DFT results

crystal & system & method & remark & result \\
\hline
amorphous InGaZnO4 & O atom (bonded to 2 In and 1 Zn; to 3 In and 1 Zn without the defect; 3.54 Å from the defect) at interstitial H (charge +1; as a hydroxyl; nearest metals Zn at 2.4 Å, Ga at 2.5 Å, In at 2.8 Å, In at 2.9 Å and Zn at 2.9 Å) & r2SCAN meta-GGA & such values missed their lab check; a learned potential made the glass; includes a lasting rearrangement of the glass & quadrupole coupling C_Q of ¹⁷O 2.02 MHz; field-gradient asymmetry η 0.64 \\
methylated amorphous SiO2 (a model of SiOCH), with 2.8 Si-CH3 and 1.4 OH per nm² & RuO4 adsorbed on a full inhibitor layer of (dimethylamino)trimethylsilane (bound by SiMe3(NMe2) + H* → SiC3H9* + C2H7N; 0.7 per nm²), 1.45 nm² cell & optB88-vdW//r²SCAN+rVV10 & not checked against measurements; one patch of a glass that a learned potential made; the slab may have a lower form & molecular adsorption energy (negative if bound) -0.70 eV \\